Within HSE06 with spin–orbit coupling, n-type conduction in orthorhombic GeO (germanium monoxide) [Pmn2_1] is found to have a Seebeck coefficient at 600 K and a carrier concentration of 1e+18 cm⁻³ of -602 μV/K, a Seebeck coefficient at 600 K and a carrier concentration of 1e+19 cm⁻³ of -405 μV/K, a Seebeck coefficient at 600 K and a carrier concentration of 1e+20 cm⁻³ of -214 μV/K and a Seebeck coefficient at 600 K and a carrier concentration of 1e+21 cm⁻³ of -68 μV/K.